Formula & Space group & System & measured & Theory & Remark & Result \\
\hline
tetragonal Zr$_{2}$NbCN$_{2}$ & I4mm & - & - & AM05 & doubtful: it includes the strain energy of another functional's geometry & formation energy per atom -1.48 eV atom⁻¹ \\
rhombohedral MgPbSe$_{2}$ & R$\bar{3}$m & - & - & GLLB-SC & - & m$_{e}$* 0.28 m0 \\
half-Heusler LiZnAs & F-43m & -3% biaxial strain in the (001) plane, other dimensions held & unstrained LiZnAs (F-43m): band gap = 1.51 eV & TPSS & - & calculated band gap 0.86 eV \\
NiIn2 & I4/mcm & - & - & PW91 & - & electronic DOS in a window of about ±0.2 eV centered on the Fermi energy 0.441 states/eV per atom \\
LiMgAs & F-43m & at 10 GPa & - & DFT (PBEsol) & - & m$_{e}$* 0.28 m0 \\
rock-salt LiCl & Fm-3m & +1.2% biaxial strain in the (001) plane & unstrained LiCl (rock-salt, Fm-3m): band gap = 9.5 eV (approximate) & DFT-LDA & - & calculated minimum vertical band gap 6.108 eV \\
trigonal TaNbC & P3m1 & - & - & PET-OMat-S (machine-learned potential) & - & min. optical phonon freq. at Γ (imag. as negative) 140.0 cm⁻¹ \\
tetragonal LiCd$_{2}$P$_{2}$ & I4/mmm & - & - & DFT (PBE) & - & volume per atom 21.7 Å³/atom \\
trigonal ScInAlN$_{3}$ & P3m1 & under uniaxial strain of +1% in the [0001] direction & - & DFT (PBEsol) & - & bulk modulus K 207 GPa \\
hexagonal Zr$_{3}$MoN$_{4}$ & P$\bar{6}$m2 & - & - & SevenNet-0 (machine-learned potential) & - & volume per atom 11.7 Å³/atom \\
rutile SnO2 & P42/mnm & - & thermal conductivity = 0.295 W/(cm K) (ceramic, 314.6 K, 98 wt% SnO2, bulk density 6.62 g/cm3), thermal conductivity = 55 W/(m K) (rutile, in the basal plane), thermal conductivity = 51.4 W/(m K) (tetragonal, single crystal, along c, 298 K, laser flash) & PET-OMAD-S (machine-learned potential) & - & lattice thermal conductivity at 300 K, averaged over x, y and z 36.72 W/m-K; in-plane (⊥ c) lattice thermal conductivity at 300 K 30.75 W/m-K; lattice contribution to the c-axis thermal conductivity at 300 K 48.66 W/m-K; κ$_{l}$,avg (300 K, no isotope scattering) 38.70 W/m-K \\
tetragonal Al$_{2}$Ir & P4/mmm & - & - & DFT (PBEsol) & - & electronic DOS in a window of about ±0.4 eV centered on the Fermi energy 0.328 states/eV per atom \\
beta-BaCu$_{2}$S$_{2}$ & - & (001) biaxial strain, ε = +1% & - & PET-OMat-S+D3(BJ) (machine-learned potential) & - & strain energy per atom 1.623 meV atom⁻¹; average in-plane stress (tensile positive) 1.364 GPa \\
cubic AgAl & P2$_{1}$3 & in the unit cell of PdAl & - & DFT (PBEsol) & - & nearest-neighbor distance averaged over all atoms 2.537 Å; mean distance d$_{avg}$ of the 13 nearest atoms from the Ag site 2.780 Å \\
full-Heusler TiPd$_{2}$Sn & - & - & - & DFT-LDA & - & electronic DOS in a window of about ±0.2 eV centered on the Fermi energy 0.617 states/eV per atom; mean magnitude of the group velocity on the Fermi surface 3.399 10⁵ m/s \\
tetragonal TiPdSi & P4/nmm & - & - & DFT (PBEsol) & - & cell length a 3.369 Å; cell length c 8.030 Å; mass density 6.644 g/cm³; nearest-neighbor distance averaged over all atoms 2.569 Å \\